Simulation summary

| compound | space group | system | functional | remark | result | lab value |
|---|---|---|---|---|---|---|
| amorphous MoO3 with 4.1 OH/nm² (model of the native oxide on Mo) | - | reaction [C4H9S]* + MoCl5 → Cl* + [C4H9S]MoCl4 at a full inhibitor layer of butanethiol (bound by BuSH + OH* → C4H9S* + H2O; 4.1 per nm²), 10 Pa gas pressure, 1.46 nm² cell | transition-state theory on r²SCAN+rVV10 | not checked against measurements; a lower path may exist; from a constrained structure, not a true saddle; one patch of a glass that a learned potential made; with estimated vibrations | Arrhenius activation energy for reaction from the adsorbed state (400 °C) 1.35 eV; log10 of the frequency factor for reaction of the adsorbed molecule in s⁻¹ at 400 °C 12.4; log k (base 10, k in s⁻¹) for the surface reaction from the adsorbed state at 400 °C 2.2; log10 of the reaction probability at 400 °C -9.9 | - |
| (110) twin in C54-TiSi2 | - | with a the shortest axis and c the longest | r²SCAN | a lower structure may exist | shortest Si-Si contact 2.33 Å; minimum Si-Ti internuclear distance 2.53 Å; shortest Ti-Ti contact 3.12 Å | - |
| Al | Fm-3m | (331) surface, unreconstructed, vicinal to (111) | GGA-PBEsol | not checked against measurements | specific surface energy 1.1 J/m^2 | Al (Fm-3m): mean surface energy = 1.08 J/m² (polycrystal) |
| 6-cation-layer rutile (P42/mnm) SnO2(100) slab in vacuum | - | clean film held at -2% biaxial lattice strain | r²SCAN+rVV10 | not checked against measurements | separation of cation layers 1 and 2 (layer 1 outermost, mean of the two faces) 2.453 Å; separation of cation layers 2 and 3 (layer 1 outermost, mean of the two faces) 2.440 Å; separation of cation layers 3 and 4 (layer 1 outermost, mean of the two faces) 2.441 Å | - |
| clean (0001) facet of Ru | - | reaction MoCl5 → MoCl4* + Cl* at a full inhibitor layer of 3-hexyne (bound by hexyne → C6H9* + ½ H2; 3.2 per nm²), less one molecule per cell,, simulation cell cross-section 1.57 nm² | r²SCAN+rVV10 | an unconfirmed saddle | q_Bader of the reacting Ru atom at the transition state 0.13 e; q_Bader of the reacting Mo atom at the transition state 1.45 e; q_Bader of the reacting Cl atom at the transition state -0.51 e | - |
| Ni3Si | Pm-3m | off-center C on Si's site | r²SCAN + defect scattering theory | not checked against measurements; may not be converged with the cell's size | specific residual resistivity (dilute limit) 18.8 μΩ cm per at.% | - |
| gas-phase reaction Al(iPr-amd)(CH3)2 → Al(CH3)2 + iPr-amd | - | iPr-amd: N,N'-diisopropylacetamidinate | ωB97M(2)//PBE0-D3(BJ) | not checked against measurements | ΔH_298K of reaction 514.2 kJ/mol | - |
| Si(110):H, one H on each top Si atom, after substituting F for 2.4 H per nm² | - | removal of one surface atom as SiF2(g), 1.25 nm^2 surface supercell | RPBE//r²SCAN+rVV10 | not checked against measurements; an upper bound | energy of removal at the most favourable site found, using surface ligands where any are needed 3.77 eV | - |
| layered hexagonal (held flat) Al0.75Sc0.25N with Hf on 8.33% of the cation sites and C on 8.33% of the anion sites | - | stress-free, one quasi-random Al32Sc12Hf4C4N44 cell | r²SCAN+rVV10 | - | ECN of N 4.4; average bond length of N 2.016 Å; ECN of C 4.8; average bond length of C 2.052 Å | - |
| hexagonal GaN | - | B at the Ga position adjacent to interstitial N, charge +1, spin 1, about Cs symmetry, nucleus: N with 4 Ga at 1.89 to 1.94 Å, 2.77 Å from the atom with the most spin | r²SCAN on HSE06 geometries | - | e²Qq/h (¹⁴N) 0.47 MHz; spin density integrated over the atom's Voronoi cell 0.047 electrons | - |
| the gas-phase dissociation TeHPh → TePh + H | - | - | ωB97M-V//ωB97X-D3(BJ) | not checked against measurements | dissociation energy at 0 K 2.60 eV | - |
| (Li, Ga)-codoped w-ZnO with Li on 8.33% and Ga on 8.33% of cation sites | - | unstressed single-domain crystal, disorder represented by a single Zn40Li4Ga4O48 quasirandom cell | GGA-PBEsol | not checked against measurements | C11 189 GPa; C12 110 GPa; C13 94 GPa; C33 188 GPa; C44 36 GPa | - |
| α-cristobalite SiO2(101) surface with 4.9 single silanol groups per nm² | - | surface O atom (bonded to Si, and to Sb of the adsorbate; 0.1 Å below the adsorbate-free surface's top heavy atom) beside reacted Sb(NMe2)3 (turned into C6H19N3Sb (with H from the slab, on O)), at a coverage of 0.61/nm² | r²SCAN ΔSCF on r²SCAN+rVV10 geometries | its lab check passed, but had no case like this; other products may be lower | initial-state part of BE(O 1s) − BE(substrate O 1s) -1.50 eV | - |
| single Pt atom on free-standing ML 1T-HfSe2 with a top-bottom Se vacancy pair at the shortest possible separation | - | - | r²SCAN+rVV10 | this method missed its lab check; the empty opening is metastable | adsorption energy at the most stable site, relative to the isolated atom (positive = bound) 7.80 eV; ΔE at the most stable site vs. bulk Pt -1.69 eV; ΔE at the most stable site, relative to an adatom on the defect-free sheet -3.22 eV | - |
| S substituting for Si at the (101) twin boundary in MnP-type NiSi | - | one solute atom per 1.01 nm² | r²SCAN | not checked against measurements | minimum segregation energy over all sites, relative to a substitutional site in bulk NiSi (negative if bound) -0.32 eV | - |
| SiMe4 adsorbed on bare Ge(100), with buckled dimers (p(2×2)) | - | not dissociated, surface concentration 0.78E14 cm-2 | r²SCAN+rVV10 | - | Q_Bader(adsorbate), net -0.02 e; adsorption-induced vacuum level shift -0.22 eV | - |